DFT results

Formula & Symmetry & Theory & Result \\
\hline
ordered CaGa$_{1.5}$Al$_{2.5}$ & P-4m2 & DFT (r2SCAN) & unscreened plasma energy of free electrons 4.62 eV; least unscreened plasma energy over polarisations 2.61 eV; lowest plasmon 13.55 eV; sunlight absorbed by an opaque piece 39 %; daylight through a 10 nm film 13 %; width of hyperbolic range 0.24 eV \\
Pt2CuZn & Fm-3m & DFT (r2SCAN) & unscreened plasma energy of free electrons 5.92 eV; lowest plasmon 17.69 eV; plasmonic quality −ε1/ε2 at 633 nm 0.23; sunlight absorbed by an opaque piece 38 %; daylight through a 10 nm film 23 %; mean interband ε2 from 800 to 2500 nm 27 \\
Sr$_2$NiPd$_3$Sn$_4$ intermetallic & P-4m2 & DFT (r2SCAN) & unscreened plasma energy of free electrons 4.82 eV; least unscreened plasma energy over polarisations 3.19 eV; lowest plasmon 12.05 eV; plasmonic quality −ε1/ε2 at 633 nm 0.81; sunlight absorbed by an opaque piece 34 %; daylight through a 10 nm film 41 % \\
Y$_3$Bi$_2$As (yttrium bismuth arsenide) & I4/mmm & r2SCAN+rVV10 & unscreened plasma energy of free electrons 1.89 eV; lowest plasmon 15.27 eV; sunlight absorbed by an opaque piece 60 %; daylight through a 10 nm film 35 %; width of hyperbolic range 0.00 eV; mean interband ε2 from 800 to 2500 nm 9.3 \\
Ca$_8$Pd$_2$In intermetallic & C2/m & DFT (r2SCAN) & unscreened plasma energy of free electrons 2.54 eV; least unscreened plasma energy over polarisations 2.38 eV; lowest plasmon 9.33 eV; plasmonic quality −ε1/ε2 at 633 nm 0.93; sunlight absorbed by an opaque piece 37 %; daylight through a 10 nm film 47 % \\
monoclinic V$_6$C$_5$ & C2/m & DFT (r2SCAN) & unscreened plasma energy of free electrons 3.23 eV; least unscreened plasma energy over polarisations 2.99 eV; lowest plasmon 12.55 eV; plasmonic quality −ε1/ε2 at 633 nm 0.05; sunlight absorbed by an opaque piece 42 %; daylight through a 10 nm film 25 % \\
BaAgAu$_2$Ga$_2$ intermetallic & P-3m1 & DFT (r2SCAN) & unscreened plasma energy of free electrons 5.16 eV; least unscreened plasma energy over polarisations 1.15 eV; lowest plasmon 9.85 eV; plasmonic quality −ε1/ε2 at 633 nm 0.15; sunlight absorbed by an opaque piece 38 %; daylight through a 10 nm film 28 % \\
PuSb & P4/mmm & r2SCAN+rVV10 & unscreened plasma energy of free electrons 2.11 eV; least unscreened plasma energy over polarisations 1.94 eV; lowest plasmon 14.42 eV; sunlight absorbed by an opaque piece 51 %; daylight through a 10 nm film 32 %; width of hyperbolic range 0.00 eV \\
LiCo$_5$Al$_6$ intermetallic & Cmmm & DFT (r2SCAN) & unscreened plasma energy of free electrons 4.25 eV; least unscreened plasma energy over polarisations 2.94 eV; lowest plasmon 19.36 eV; plasmonic quality −ε1/ε2 at 633 nm 0.22; sunlight absorbed by an opaque piece 47 %; daylight through a 10 nm film 39 % \\
Hf$_6$IrSn$_2$ intermetallic & P-62m & DFT (r2SCAN) & unscreened plasma energy of free electrons 4.13 eV; least unscreened plasma energy over polarisations 1.98 eV; lowest plasmon 17.70 eV; sunlight absorbed by an opaque piece 45 %; daylight through a 10 nm film 25 %; width of hyperbolic range 0.00 eV \\
Ta$_2$Al$_5$Ge$_5$ (tantalum aluminum germanide) & Cmcm & DFT (r2SCAN) & unscreened plasma energy of free electrons 2.53 eV; least unscreened plasma energy over polarisations 1.59 eV; lowest plasmon 17.49 eV; sunlight absorbed by an opaque piece 44 %; daylight through a 10 nm film 16 %; width of hyperbolic range 0.00 eV \\
Zr$_4$InGeC$_2$ & P-6m2 & DFT (r2SCAN) & unscreened plasma energy of free electrons 3.84 eV; least unscreened plasma energy over polarisations 2.66 eV; lowest plasmon 16.46 eV; sunlight absorbed by an opaque piece 47 %; daylight through a 10 nm film 27 %; width of hyperbolic range 0.00 eV \\
Ca3Ni2 & R-3 & DFT (r2SCAN) & unscreened plasma energy of free electrons 2.25 eV; least unscreened plasma energy over polarisations 1.95 eV; lowest plasmon 9.91 eV; plasmonic quality −ε1/ε2 at 633 nm 0.26; sunlight absorbed by an opaque piece 41 %; daylight through a 10 nm film 32 % \\
Pd$_5$Pt$_6$Cu intermetallic & Immm & DFT (r2SCAN) & unscreened plasma energy of free electrons 5.17 eV; least unscreened plasma energy over polarisations 4.68 eV; plasmonic quality −ε1/ε2 at 633 nm 1.1; sunlight absorbed by an opaque piece 22 %; daylight through a 10 nm film 20 %; width of hyperbolic range 0.00 eV \\
TiVWIr intermetallic & F-43m & DFT (r2SCAN) & unscreened plasma energy of free electrons 2.79 eV; lowest plasmon 14.08 eV; plasmonic quality −ε1/ε2 at 633 nm 0.16; sunlight absorbed by an opaque piece 34 %; daylight through a 10 nm film 13 %; mean interband ε2 from 800 to 2500 nm 66 \\
Sr$_2$AuGe (strontium gold germanide) & P2$_1$/m & DFT (r2SCAN) & unscreened plasma energy of free electrons 2.46 eV; least unscreened plasma energy over polarisations 1.41 eV; lowest plasmon 10.84 eV; plasmonic quality −ε1/ε2 at 633 nm 0.22; sunlight absorbed by an opaque piece 53 %; daylight through a 10 nm film 39 % \\
SrAu$_2$Si$_2$ (strontium gold silicide) & I4/mmm & DFT (r2SCAN) & unscreened plasma energy of free electrons 5.70 eV; least unscreened plasma energy over polarisations 5.44 eV; lowest plasmon 14.46 eV; sunlight absorbed by an opaque piece 43 %; daylight through a 10 nm film 34 %; width of hyperbolic range 0.00 eV \\
SrCu$_2$Si (strontium copper silicide) & Cmcm & DFT (r2SCAN) & unscreened plasma energy of free electrons 5.08 eV; least unscreened plasma energy over polarisations 4.47 eV; lowest plasmon 12.71 eV; plasmonic quality −ε1/ε2 at 633 nm 0.29; sunlight absorbed by an opaque piece 41 %; daylight through a 10 nm film 41 % \\
CaPtGe & P21/c & DFT (r2SCAN) & unscreened plasma energy of free electrons 2.70 eV; least unscreened plasma energy over polarisations 2.08 eV; lowest plasmon 13.71 eV; plasmonic quality −ε1/ε2 at 633 nm 0.05; sunlight absorbed by an opaque piece 47 %; daylight through a 10 nm film 28 % \\
Y2AgAu3Ga4 & P-4m2 & DFT (r2SCAN) & unscreened plasma energy of free electrons 5.58 eV; least unscreened plasma energy over polarisations 5.21 eV; lowest plasmon 11.99 eV; plasmonic quality −ε1/ε2 at 633 nm 0.37; sunlight absorbed by an opaque piece 37 %; daylight through a 10 nm film 31 % \\
Cu$_2$AuSi (copper gold silicide) & Pnma & DFT (r2SCAN) & unscreened plasma energy of free electrons 4.79 eV; least unscreened plasma energy over polarisations 4.18 eV; lowest plasmon 15.98 eV; sunlight absorbed by an opaque piece 40 %; daylight through a 10 nm film 22 %; width of hyperbolic range 0.00 eV \\
BaPt2SnSb & P4/nmm & DFT (r2SCAN) & unscreened plasma energy of free electrons 4.56 eV; least unscreened plasma energy over polarisations 3.73 eV; lowest plasmon 12.06 eV; plasmonic quality −ε1/ε2 at 633 nm 0.39; sunlight absorbed by an opaque piece 43 %; daylight through a 10 nm film 37 % \\
SrAg$_7$Al$_5$ intermetallic & Imm2 & DFT (r2SCAN) & unscreened plasma energy of free electrons 4.27 eV; least unscreened plasma energy over polarisations 3.67 eV; lowest plasmon 8.78 eV; plasmonic quality −ε1/ε2 at 633 nm 0.63; sunlight absorbed by an opaque piece 29 %; daylight through a 10 nm film 21 % \\
Y6Ni2Ir & Immm & DFT (r2SCAN) & unscreened plasma energy of free electrons 1.73 eV; least unscreened plasma energy over polarisations 1.51 eV; lowest plasmon 12.34 eV; sunlight absorbed by an opaque piece 44 %; daylight through a 10 nm film 23 %; width of hyperbolic range 0.00 eV \\
Zn4Al5 & I4/mmm & DFT (r2SCAN) & unscreened plasma energy of free electrons 11.04 eV; least unscreened plasma energy over polarisations 10.83 eV; lowest plasmon 14.74 eV; plasmonic quality −ε1/ε2 at 633 nm 0.50; sunlight absorbed by an opaque piece 12 %; daylight through a 10 nm film 7 % \\
Y5Tl3 & P63/mcm & DFT (r2SCAN) & unscreened plasma energy of free electrons 1.66 eV; least unscreened plasma energy over polarisations 1.58 eV; plasmonic quality −ε1/ε2 at 633 nm 0.01; sunlight absorbed by an opaque piece 49 %; daylight through a 10 nm film 33 %; mean interband ε2 from 800 to 2500 nm 26 \\
Ti$_3$Fe$_2$Sn$_3$ intermetallic & P-62m & DFT (r2SCAN) & unscreened plasma energy of free electrons 2.31 eV; least unscreened plasma energy over polarisations 1.69 eV; lowest plasmon 16.19 eV; sunlight absorbed by an opaque piece 42 %; daylight through a 10 nm film 20 %; width of hyperbolic range 0.00 eV \\
Ca$_2$AgSn intermetallic & P4/mmm & DFT (r2SCAN) & unscreened plasma energy of free electrons 3.87 eV; least unscreened plasma energy over polarisations 2.79 eV; lowest plasmon 11.00 eV; plasmonic quality −ε1/ε2 at 633 nm 0.47; sunlight absorbed by an opaque piece 40 %; daylight through a 10 nm film 39 % \\
Y$_3$PtGa$_3$Si$_2$ (yttrium platinum gallium silicide) & P-62m & DFT (r2SCAN) & unscreened plasma energy of free electrons 3.47 eV; least unscreened plasma energy over polarisations 3.16 eV; lowest plasmon 14.98 eV; sunlight absorbed by an opaque piece 48 %; daylight through a 10 nm film 20 %; width of hyperbolic range 0.00 eV \\
Sc$_3$AgC (scandium silver carbide) & Pm-3m & DFT (r2SCAN) & unscreened plasma energy of free electrons 2.81 eV; lowest plasmon 12.89 eV; sunlight absorbed by an opaque piece 55 %; daylight through a 10 nm film 23 %; mean interband ε2 from 800 to 2500 nm 12 \\
IrB$_3$ (iridium boride) & P-6m2 & DFT (r2SCAN) & unscreened plasma energy of free electrons 7.13 eV; least unscreened plasma energy over polarisations 5.25 eV; lowest plasmon 2.72 eV; width of clear window above plasmon 0.00 eV; plasmonic quality −ε1/ε2 at 633 nm 0.63; sunlight absorbed by an opaque piece 42 % \\
TaCoNiZn & F-43m & DFT (r2SCAN) & unscreened plasma energy of free electrons 3.22 eV; lowest plasmon 16.28 eV; sunlight absorbed by an opaque piece 48 %; daylight through a 10 nm film 22 %; mean interband ε2 from 800 to 2500 nm 18 \\